Calculated properties

CrCs$_{2}$Cu$_{2}$S$_{4}$ [No. 132] / HSE06 / calculated least direct gap: 1.76 eV
F$_{6}$FeFr$_{2}$Na [No. 225] / HSE06 / calculated least direct gap: 5.33 eV / calculated band gap with spin-orbit coupling: 5.31 eV